DFT results

* aqueous species Au(C3H3N2)2⁻, linear, singlet, ligand bound by 2 ring N; ligand, in any protonation state: imidazole: B3LYP-D4/C-PCM with no outer waters d(Au–N_ring) 2.026 angstrom